First-principles data

Calculations on the reaction O-H* + SiH3(NiPr2) → O-SiH2(NiPr2)* + H2 (SiH3(NiPr2) = (diisopropylamino)silane) on amorphous SiO₂ with 4.1×10¹⁴ OH/cm² (1.45 nm² periodic slab model) with HSE06-D3(BJ)//r²SCAN+rVV10 (remark: not checked against measurements; one patch of a glass that a learned potential made; the gaseous product is hardly bound there; the slab has a lower form) yield a reaction energy (from the separated reactants to the adsorbed products) of -1.40 eV.
With rev-vdW-DF2//r²SCAN+rVV10, we obtain for the reaction [C5H4N]* + Mo(CO)6 → [C5H4N]Mo(CO)5* + CO at a full inhibitor layer of pyridine (bound by pyridine → C5H4N* + ½ H2; 4.6 per nm²) on Mo(110) (clean surface) (1.54 nm² periodic slab model) (remark: not checked against measurements) a reaction energy (from the separated reactants to the adsorbed products) of 1.28 eV and a reaction energy (from the separated reactants to the separated products) of 1.87 eV.
With rev-vdW-DF2, we obtain for the CH₂C(CH)CH₂* + O* → CH₂C(C)CH₂* + OH* step on the (101̄1) surface of Ru (remark: not checked against measurements) a reaction energy (each species adsorbed separately) of 0.04 eV.
With RPBE//rev-vdW-DF2, we obtain for the reaction cyclo[CH2CHCHCHCHCH]* → C6H6* + H* on Rh(111) precovered with 7.9 CO per nm² (periodic surface cell of 1.01 square nanometres) (remark: not checked against measurements) a reaction energy (each species adsorbed separately) of -0.49 eV.
Calculations on the etch step (*Ge)(*Si)(*SiF)SiF + F2(g) → (*Ge)(*Si)SiF2 + *SiF2 (F2 breaking the Si-Si dimer bond; Ge in place of one of the site's Si neighbours) on Si(100)-(2×1) passivated with one F per dimer atom (two per dimer) (in-plane supercell area: 1.18 nm2) with r²SCAN+rVV10 (remark: not checked against measurements) yield a reaction energy (from the separated reactants to the product) of -8.56 eV.
Calculations on the reaction Ru(EtCp)* + H2 → RuH* + EtCpH on amorphous Si3N4 with 4.3 NH2 and 4.3 NH per nm², carrying the product of N-H* + Ru(EtCp)2 → N-Ru(EtCp)* + EtCpH (1.16 nm² cell) with r²SCAN+rVV10 (remark: not checked against measurements; a structure isn't fully relaxed; its edge-sharing tetrahedra may be unusually reactive; one patch of a glass that a learned potential made; the precursor's own reaction is doubtful; the slab has a lower form) yield a reaction energy (from the separated reactants to the adsorbed products) of 0.56 eV and a desorption energy of the gaseous product of 2.69 eV.
With optB88-vdW//rev-vdW-DF2, we obtain for the reaction cyclo[CCCH2CH2CCCH2CH]* → CCH2CH2CCCH2CHC* on Ir(111) (remark: not checked against measurements) a reaction energy (each species adsorbed separately) of -0.78 eV.
Calculations on the reaction RuO4 → RuO3* + O* at a full inhibitor layer of trimethoxy(phenyl)silane (bound by SiPh(OMe)3 → SiC8H11O2* + CH3O*; 1.1 per nm²), less one molecule per cell, on clean TiN (100) facet (1.78 nm² periodic slab model) with r²SCAN+rVV10 (remark: not checked against measurements; other bonds change too) yield a reaction energy (from the separated reactants to the adsorbed products) of -9.31 eV.
Calculations on the dissociation step COH(ad) → OH(ad) + C(ad) on a C54-TiSi₂(131) slab terminated by Si and Ti atoms (lattice constants a < b < c) with optB88-vdW//rev-vdW-DF2 (remark: not checked against measurements; the surface itself rearranges) yield a reaction energy (each species adsorbed separately) of -1.44 eV.